formula, symmetry, theory, result
Cs2ZnH4, Pnma, r2SCAN+SOC, valence spin splitting 0.00 meV; valence spin splitting coefficient α 0.00 eV Å; conduction spin splitting 0.00 meV; conduction spin splitting coefficient α 0.00 eV Å
YMnZn11, C2/m, DFT-r2SCAN, resistivity times mean free path along worst axis 29.9 ×10⁻¹⁶ Ω m²
Hf3IrAl3Ge2, P-62m, DFT-r2SCAN, "electrons per atom (filled shells, Ge 4s) 1.2; band centre from the Fermi level (filled shells, Ge 4s) -10.13 eV; electrons per atom (filled shells, Ge 4p) 3.0; band centre from the Fermi level (filled shells, Ge 4p) -4.21 eV"
Y6SiS4, "Cmcm, no. 63", DFT-r2SCAN, states at the Fermi level 0.56 per eV per atom